{"formula": "amorphous multicomponent oxide with In, Ga and Zn cations in a mole ratio of 1:4:1", "case": "O atom (bonded to 1 In and 2 Ga; 2.69 Å from the defect) at an O vacancy holding one H (charge -1; as H on metal; the missing O was bonded to 3 Ga and 1 Zn; nearest metals Ga at 1.5 Å, Ga at 1.8 Å, Zn at 2.2 Å, Ga at 2.4 Å and Zn at 3.4 Å)", "xc": "HSE06 on r2SCAN geometries", "remark": "such values missed their lab check; a learned potential made the glass; it may ionize in a larger cell; metals trap two of the electrons, and in HSE06 such forms are almost never as stable as charge +1", "C_Q(¹⁷O) [MHz]": 3.94}
{"formula": "amorphous Ga-Zn oxide (Ga:Zn = 1:5)", "case": "O atom (bonded to 1 Ga and 2 Zn; 2.82 Å from the defect) at an O vacancy holding one H (charge +1; as H on metal; the missing O was bonded to 2 Ga and 1 Zn; nearest metals Ga at 1.9 Å, Ga at 2.0 Å, Zn at 2.6 Å, Zn at 3.0 Å and Zn at 3.4 Å)", "xc": "HSE06 on r2SCAN geometries", "remark": "such values missed their lab check; a learned potential made the glass", "C_Q(¹⁷O) [MHz]": 5.51}
{"formula": "indium zinc oxide (amorphous, 2 In per 1 Zn)", "case": "O atom (bonded to 3 In and 1 Zn; 2.26 Å from the defect) at interstitial H (charge -1; as a hydroxyl; nearest metals Zn at 2.4 Å, Zn at 2.5 Å, Zn at 2.5 Å, Zn at 2.6 Å and In at 3.0 Å)", "xc": "LAK on r2SCAN geometries", "remark": "such values missed their lab check; a learned potential made the glass; it may ionize in a larger cell; metals trap two of the electrons, and in HSE06 such forms are almost never as stable as charge +1", "C_Q(¹⁷O) [MHz]": 4.46}
{"formula": "amorphous Ga-Zn oxide (Ga:Zn = 1:2)", "case": "O atom (bonded to 1 Ga and 3 Zn at 1.92 to 2.03 Å), defect-free, quenched sample 5", "xc": "LAK on r2SCAN geometries", "remark": "such values missed their lab check; a learned potential made the glass", "C_Q(¹⁷O) [MHz]": 1.73}
{"formula": "amorphous multicomponent oxide with In, Ga and Zn cations in a mole ratio of 2:3:1", "case": "O atom (bonded to 1 In and 2 Ga; 2.96 Å from the defect) at an O vacancy holding two H (charge +2; as one H on metal and a hydroxyl; the missing O was bonded to 1 In and 2 Ga; nearest metals Ga at 1.9 Å, In at 1.9 Å, Ga at 3.1 Å, Ga at 3.2 Å and Ga at 3.6 Å)", "xc": "r2SCAN", "remark": "such values missed their lab check; a learned potential made the glass; includes a lasting rearrangement of the glass", "C_Q(¹⁷O) [MHz]": 5.73, "electric field gradient asymmetry parameter": 0.16}
{"formula": "amorphous In-Zn oxide (In:Zn = 1:5)", "case": "O atom (bonded to 1 In and 3 Zn; 3.14 Å from the defect) at an O vacancy (charge 0; the missing O was bonded to 1 In and 3 Zn; nearest metals Zn at 1.7 Å, In at 1.8 Å, Zn at 2.1 Å, Zn at 2.2 Å and Zn at 3.2 Å)", "xc": "r2SCAN", "remark": "such values missed their lab check; a learned potential made the glass; includes a lasting rearrangement of the glass", "C_Q(¹⁷O) [MHz]": 3.40, "electric field gradient asymmetry parameter": 0.13}
{"formula": "indium gallium oxide (amorphous, 1 In per 1 Ga)", "case": "O atom (bonded to 3 In; 3.33 Å from the defect) at an O vacancy holding two H (charge +2; as one H on metal and a hydroxyl; the missing O was bonded to 2 In and 1 Ga; nearest metals Ga at 1.8 Å, In at 2.3 Å, In at 2.9 Å, In at 3.7 Å and Ga at 3.7 Å)", "xc": "r2SCAN", "remark": "such values missed their lab check; a learned potential made the glass", "C_Q(¹⁷O) [MHz]": 5.76, "electric field gradient asymmetry parameter": 0.44}
{"formula": "gallium zinc oxide (amorphous, 2 Ga per 1 Zn)", "case": "O atom (neighbours Zn at 1.95 Å (which has 4 O), Ga at 2.02 Å (4 O), Zn at 2.05 Å (4 O), Zn at 2.12 Å (4 O); 3.97 Å from the defect) at an O vacancy (charge +2; the missing O was bonded to 3 Ga; nearest metals Ga at 2.5 Å, Ga at 3.3 Å, Zn at 3.3 Å, Zn at 3.4 Å and Ga at 3.5 Å)", "xc": "HSE06 on r2SCAN geometries", "remark": "such values missed their lab check; a learned potential made the glass; includes a lasting rearrangement of the glass", "C_Q(¹⁷O) [MHz]": -4.11, "electric field gradient asymmetry parameter": 0.42}
{"formula": "indium gallium oxide (amorphous, 1 In per 5 Ga)", "case": "O atom (bonded to 3 Ga; 2.99 Å from the defect) at an O vacancy (charge 0; the missing O was bonded to 3 Ga; nearest metals Ga at 1.4 Å, Ga at 1.6 Å, Ga at 2.8 Å, Ga at 3.2 Å and Ga at 3.4 Å)", "xc": "LAK on r2SCAN geometries", "remark": "such values missed their lab check; a learned potential made the glass", "C_Q(¹⁷O) [MHz]": 6.17}
{"formula": "indium zinc oxide (amorphous, 1 In per 3 Zn)", "case": "O atom (bonded to 2 In and 2 Zn; 3.20 Å from the defect) at interstitial H (charge -1; as H on metal; nearest metals Zn at 1.6 Å, Zn at 1.9 Å, In at 2.2 Å, Zn at 3.0 Å and Zn at 3.1 Å)", "xc": "LAK on r2SCAN geometries", "remark": "such values missed their lab check; a learned potential made the glass; usually not the lowest form at this charge", "C_Q(¹⁷O) [MHz]": 1.56}
{"formula": "amorphous In-Zn oxide (In:Zn = 5:1)", "case": "O atom (bonded to 1 In and 3 Zn; 3.70 Å from the defect) at interstitial H (charge -1; as a hydroxyl; nearest metals Zn at 2.5 Å, In at 2.6 Å, In at 2.6 Å, In at 2.7 Å and In at 3.1 Å)", "xc": "r2SCAN", "remark": "such values missed their lab check; a learned potential made the glass; it may ionize in a larger cell; metals trap two of the electrons, and in HSE06 such forms are almost never as stable as charge +1; includes a lasting rearrangement of the glass", "C_Q(¹⁷O) [MHz]": -1.45, "electric field gradient asymmetry parameter": 0.55}
{"formula": "amorphous multicomponent oxide with In, Ga and Zn cations in a mole ratio of 3:1:1", "case": "O atom (bonded to 2 In, 1 Ga and 1 Zn; 2.82 Å from the defect) at an O vacancy holding one H (charge -1; as H on metal; the missing O was bonded to 2 In and 2 Zn; nearest metals Zn at 1.7 Å, Zn at 1.9 Å, In at 2.4 Å, Zn at 2.5 Å and Ga at 3.2 Å)", "xc": "HSE06 on r2SCAN geometries", "remark": "such values missed their lab check; a learned potential made the glass; it may ionize in a larger cell; metals trap two of the electrons, and in HSE06 such forms are almost never as stable as charge +1; includes a lasting rearrangement of the glass", "C_Q(¹⁷O) [MHz]": -2.73}
{"formula": "amorphous multicomponent oxide with In, Ga and Zn cations in a mole ratio of 3:2:1", "case": "O atom (bonded to 2 In and 1 Ga at 1.82 to 2.19 Å), defect-free, quenched sample 8", "xc": "r2SCAN with semicore states", "remark": "such values missed their lab check; a learned potential made the glass", "C_Q(¹⁷O) [MHz]": 5.75}
{"formula": "gallium zinc oxide (amorphous, 5 Ga per 1 Zn)", "case": "O atom (bonded to 3 Ga; 3.45 Å from the defect) at an O vacancy holding one H (charge +1; as H on metal; the missing O was bonded to 3 Ga; nearest metals Ga at 1.9 Å, Ga at 2.0 Å, Ga at 2.3 Å, Ga at 3.4 Å and Ga at 3.4 Å)", "xc": "HSE06 on r2SCAN geometries", "remark": "such values missed their lab check; a learned potential made the glass", "C_Q(¹⁷O) [MHz]": 5.41}
{"formula": "amorphous multicomponent oxide with In, Ga and Zn cations in a mole ratio of 1:2:1", "case": "O atom (bonded to 2 In, 1 Ga and 1 Zn; 2.91 Å from the defect) at an O vacancy holding one H (charge -1; as H on metal; the missing O was bonded to 1 In and 2 Zn; nearest metals Zn at 1.7 Å, Zn at 1.9 Å, In at 2.3 Å, Ga at 3.3 Å and Ga at 3.7 Å)", "xc": "r2SCAN", "remark": "such values missed their lab check; a learned potential made the glass; metals trap two of the electrons, and in HSE06 such forms are almost never as stable as charge +1", "C_Q(¹⁷O) [MHz]": 1.90, "electric field gradient asymmetry parameter": 0.68}
{"formula": "amorphous In-Ga oxide (In:Ga = 3:1)", "case": "O atom (bonded to 2 In and 1 Ga; 3.26 Å from the defect) at interstitial H (charge +1; as a hydroxyl; nearest metals In at 2.5 Å, In at 2.7 Å, In at 2.9 Å, In at 3.2 Å and In at 3.3 Å)", "xc": "r2SCAN", "remark": "such values missed their lab check; a learned potential made the glass", "C_Q(¹⁷O) [MHz]": 4.38, "electric field gradient asymmetry parameter": 0.68}
{"formula": "amorphous InGaZnO4", "case": "O atom (bonded to 1 In, 1 Ga and 2 Zn; 2.92 Å from the defect) at an O vacancy with one H 4.2 Å away (charge -1; as H on metal; the missing O was bonded to 2 In, 1 Ga and 1 Zn; the metals nearest to the vacant site are In at 1.6 Å, In at 2.0 Å, Zn at 2.2 Å, Ga at 3.3 Å and Ga at 3.4 Å)", "xc": "HSE06 on r2SCAN geometries", "remark": "such values missed their lab check; a learned potential made the glass; metals trap two of the electrons, and in HSE06 such forms are almost never as stable as charge +1", "C_Q(¹⁷O) [MHz]": 2.16}
{"formula": "amorphous multicomponent oxide with In, Ga and Zn cations in a mole ratio of 10:1:1", "case": "O atom (bonded to 3 In; 2.74 Å from the defect) at an O vacancy (charge +2; the missing O was bonded to 4 In; nearest metals In at 2.1 Å, In at 2.4 Å, In at 2.4 Å, In at 2.7 Å and In at 3.6 Å)", "xc": "HSE06 on r2SCAN geometries", "remark": "such values missed their lab check; a learned potential made the glass", "C_Q(¹⁷O) [MHz]": 4.33}
{"formula": "gallium zinc oxide (amorphous, 1 Ga per 1 Zn)", "case": "O atom (bonded to 2 Ga and 1 Zn; 3.04 Å from the defect) at an O vacancy holding two H (charge +2; as one H on metal and a hydroxyl; the missing O was bonded to 2 Ga and 1 Zn; nearest metals Ga at 1.7 Å, Ga at 1.9 Å, Zn at 2.3 Å, Zn at 2.7 Å and Ga at 3.4 Å)", "xc": "r2SCAN", "remark": "such values missed their lab check; a learned potential made the glass; the sign means little, as η is near 1", "C_Q(¹⁷O) [MHz]": -4.34, "electric field gradient asymmetry parameter": 0.91}
{"formula": "amorphous In-Ga-Zn oxide (In:Ga:Zn = 1:3:2)", "case": "O atom (bonded to 1 In, 1 Ga and 1 Zn; 2.68 Å from the defect) at an O vacancy (charge +2; the missing O was bonded to 2 In, 1 Ga and 1 Zn; nearest metals Zn at 2.2 Å, In at 2.3 Å, In at 2.3 Å, Ga at 2.9 Å and Ga at 3.2 Å)", "xc": "r2SCAN", "remark": "such values missed their lab check; a learned potential made the glass", "C_Q(¹⁷O) [MHz]": 4.93, "electric field gradient asymmetry parameter": 0.60}
{"formula": "indium zinc oxide (amorphous, 1 In per 2 Zn)", "case": "O atom (bonded to 1 In and 3 Zn; 3.16 Å from the defect) at interstitial H (charge +1; as a hydroxyl; nearest metals Zn at 2.3 Å, In at 2.5 Å, In at 2.6 Å, In at 2.8 Å and In at 2.9 Å)", "xc": "LAK on r2SCAN geometries", "remark": "such values missed their lab check; a learned potential made the glass", "C_Q(¹⁷O) [MHz]": 2.54}
{"formula": "indium gallium oxide (amorphous, 2 In per 1 Ga)", "case": "O atom (bonded to 2 In and 1 Ga at 1.89 to 2.04 Å), defect-free, quenched sample 6", "xc": "LAK on r2SCAN geometries", "remark": "such values missed their lab check; a learned potential made the glass", "C_Q(¹⁷O) [MHz]": 5.31}
{"formula": "indium gallium oxide (amorphous, 1 In per 2 Ga)", "case": "O atom (bonded to 3 Ga; 3.88 Å from the defect) at interstitial H (charge -1; as H on metal; nearest metals Ga at 1.6 Å, Ga at 2.0 Å, Ga at 2.9 Å, Ga at 3.0 Å and In at 3.1 Å)", "xc": "r2SCAN", "remark": "such values missed their lab check; a learned potential made the glass; usually not the lowest form at this charge", "C_Q(¹⁷O) [MHz]": 6.47, "electric field gradient asymmetry parameter": 0.19}
{"formula": "amorphous multicomponent oxide with In, Ga and Zn cations in a mole ratio of 2:1:3", "case": "O atom (bonded to 1 In, 1 Ga and 2 Zn; 3.06 Å from the defect) at an O vacancy holding one H (charge -1; as H on metal; the missing O was bonded to 2 In and 2 Zn; nearest metals In at 1.4 Å, In at 2.3 Å, Zn at 2.4 Å, Zn at 3.1 Å and Zn at 3.1 Å)", "xc": "LAK on r2SCAN geometries", "remark": "such values missed their lab check; a learned potential made the glass; it may ionize in a larger cell; metals trap two of the electrons, and in HSE06 such forms are almost never as stable as charge +1", "C_Q(¹⁷O) [MHz]": 2.03}
{"formula": "In₂O₃ in the amorphous phase", "case": "O atom (bonded to 4 In; 2.36 Å from the defect) at an O vacancy (charge 0; the missing O was bonded to 4 In; nearest metals In at 1.7 Å, In at 2.0 Å, In at 2.3 Å, In at 2.7 Å and In at 3.4 Å)", "xc": "r2SCAN", "remark": "such values missed their lab check; a learned potential made the glass", "C_Q(¹⁷O) [MHz]": 1.54, "electric field gradient asymmetry parameter": 0.72}
{"formula": "amorphous multicomponent oxide with In, Ga and Zn cations in a mole ratio of 5:1:6", "case": "O atom (bonded to 1 In and 3 Zn; 3.08 Å from the defect) at an O vacancy with one H 3.7 Å away (charge -1; as H on metal; the missing O was bonded to 2 In and 2 Zn; the metals nearest to the vacant site are Zn at 1.8 Å, In at 2.0 Å, Zn at 2.3 Å, In at 2.7 Å and In at 3.4 Å)", "xc": "HSE06 on r2SCAN geometries", "remark": "such values missed their lab check; a learned potential made the glass; it may ionize in a larger cell; metals trap two of the electrons, and in HSE06 such forms are almost never as stable as charge +1", "C_Q(¹⁷O) [MHz]": -1.62}
{"formula": "amorphous multicomponent oxide with In, Ga and Zn cations in a mole ratio of 2:1:2", "case": "O atom (bonded to 2 In and 1 Zn; 2.61 Å from the defect) at interstitial H (charge -1; as H on metal; nearest metals Zn at 1.6 Å, In at 2.1 Å, In at 2.6 Å, In at 3.0 Å and In at 3.4 Å)", "xc": "LAK on r2SCAN geometries", "remark": "such values missed their lab check; a learned potential made the glass; usually not the lowest form at this charge; the sign means little, as η is near 1", "C_Q(¹⁷O) [MHz]": 5.14}
{"formula": "amorphous multicomponent oxide with In, Ga and Zn cations in a mole ratio of 1:3:6", "case": "O atom (bonded to 4 Zn at 1.92 to 2.10 Å), defect-free, quenched sample 5", "xc": "r2SCAN with semicore states", "remark": "such values missed their lab check; a learned potential made the glass", "C_Q(¹⁷O) [MHz]": -1.63}
{"formula": "amorphous multicomponent oxide with In, Ga and Zn cations in a mole ratio of 4:1:1", "case": "O atom (bonded to 4 In; 3.43 Å from the defect) at an O vacancy (charge +2; the missing O was bonded to 4 In; nearest metals In at 2.0 Å, In at 2.3 Å, In at 2.5 Å, In at 2.6 Å and In at 3.1 Å)", "xc": "r2SCAN", "remark": "such values missed their lab check; a learned potential made the glass; includes a lasting rearrangement of the glass", "C_Q(¹⁷O) [MHz]": -2.84, "electric field gradient asymmetry parameter": 0.61}